{"compound": "MgPd4Zn4", "space_group": "I4/mmm", "method": "PET-OMat-S (machine-learned potential)", "V/N [Å^3/atom]": 15}